DFT results

formula; symmetry; theory; remark; magnetic moment [μB per atom]
PdPtNi₈; No. 83; HSE06; doubtful: it relaxed to a cell whose proportions differ from the given one's by over 8%; 0.74
AlV3O6; R3; HSE06; not the ground state; 0.60